Calculated properties

Pd$_4$AuB(30-2) [C2/m] was studied in r2SCAN, where its surface energy γ equals 1.5 J m⁻².

ScAl(BO$_3$)$_2$ [R-3] was studied in r2SCAN, where its calculated Kane energy parameter of the lowest vertical band-to-band transition equals 0.03 eV.

GaAl2Sb3 [Cc] was studied in r2SCANh, where its magnetic moment equals 0.0 μ_B/atom.

NaSrHfSbO$_6$ [F-43m] was studied in HSE06, where its calculated band gap equals 5.4 eV.

CoPdSb$_2$ [P-3m1] was studied in r2SCAN+rVV10, where its shear modulus of elasticity equals 54 GPa and its modulus of elasticity equals 141 GPa.

Within Boltzmann equation in r2SCAN, orthorhombic CrVO$_4$ [Cmcm] (temperature: 300) (remark: without scattering by spins) is found to have an average lattice thermal conductivity at 300 K from the Boltzmann transport equation with r2SCAN of 27.63 W/(m K), a 300 K lattice thermal conductivity (LTC) in the lowest-κ direction from r2SCAN Boltzmann transport calculations of 26.10 W/(m K) and an anisotropy factor κ$_{lat}$(max)/κ$_{lat}$(min) at T = 300 K from the BTE with the r2SCAN meta-GGA of 1.10.

Within r2SCAN+rVV10, SrNdAlO4 [I4mm] (remark: 4f moments left out) is found to have a magnetic moment of 0.0 μ_B/atom.

Within r2SCAN, YNiIn$_2$(021) [Cmcm] (no spin) is found to have a surface energy γ of 1.2 J m⁻².

ScP5O14 [Pnma] was studied in r2SCAN, where its crystallographic density D$_x$ equals 2.94 g/cm^3, its formation energy ΔE$_{cp}$ relative to the most competing phases equals 26 meV/atom and its cohesion energy equals 5.50 eV/atom.

Within r2SCAN, Sc$_3$CuAl$_3$Si$_2$ [P-62m] is found to have a heat of formation of -0.7 eV/atom.

LaCuOS [P4/nmm] was studied in r2SCAN, where its heat of formation equals -2.3 eV/atom.

Within HSE06, Mg3Se2S [P-3m1] is found to have a calculated direct band gap of 3.67 eV.

Within r2SCAN, chalcopyrite MgSnAs$_2$(110) [I-42d] is found to have a surface energy γ of 0.7 J m⁻².

monoclinic SnHgCu₂Te₂S₂ [C2] was studied in r2SCAN, where its r2SCAN electron-phonon coupling constant λ at a doping of 0.05 holes per atom equals 0.20, its ω$_{log}$ (r2SCAN, 0.05 holes/atom) equals 9.5 meV, its r2SCAN-based critical temperature for superconductivity in anisotropic theory under p-type doping of 0.05 holes per atom equals 0.0 K and its superconducting T$_c$ at 0.05 holes/atom (r2SCAN) equals 0.0 K.

Within r2SCAN, for the best-conducting or the mean polarisation, ScHf6N [C2/c] (remark: above a zero of ε1 at 0.69 eV that is too damped to count) is found to have a lowest plasmon excitation energy (polarization-averaged or polarized along the best-conducting direction) of 16.11 eV.

PrBO3 [Pnma] was studied in r2SCAN, where its crystallographic density D$_x$ equals 5.51 g/cm^3 and its formation energy ΔE$_{cp}$ relative to the most competing phases equals -93 meV/atom.